Computed values

At the PBEsol level, SnTiBa2O6 in Pmm2 (-0.5% biaxial strain in the (010) plane) shows a mean electron effective mass of 0.36 electron masses.
According to r2SCAN, Co2TiAg in Pmm2 (remark: doubtful: it includes the strain energy of another functional's geometry) has a formation energy of 0.23 eV per atom.
At the PW91 level, TiTa3C4 in Pmmm (remark: doubtful: the k-mesh, or the interpolation on it, may be too coarse) shows a density of states within about 0.2 eV of the Fermi level of 0.336 states/eV per atom.
According to PET-MAD-S 1.6 (machine-learned potential), AlNi in R-3m (+4.5% biaxial strain in the (0001) plane) has an energy relative to the unstrained cell of 31.25 meV/atom and a mean in-plane stress, positive in tension of 8.114 GPa.